DFT results

crystal & case & functional & result \\
\hline
hexagonal lanthana & carbon incorporated on the oxygen sublattice, charge state 0, total spin 1, O site coordinated by 6 La at a mean distance of 2.73 Å, point group approx. C2h & DD-PBE0 on HSE06 geometries & net spin on all the C atoms 1.61 electrons; net spin on all the La atoms 0.22 electrons; net spin on all the O atoms 0.17 electrons \\
4H-silicon carbide & vanadium incorporated on the silicon sublattice paired with sulfur incorporated on the carbon sublattice, 4H, charge state +2, S = 1/2, C(k) and Si(k) sites, approx. Cs symmetry & r2SCAN on HSE06 geometries & net spin on all the C atoms 0.00 electrons; net spin on all the S atoms 0.01 electrons; net spin on all the Si atoms 0.06 electrons; net spin on all the V atoms 0.93 electrons \\